Computed values

Crystal & Symmetry & Theory & Net magnetic moment [μB per atom] \\
\hline
RbZr2S3 & P-3m1 & r²SCAN & 0.0 \\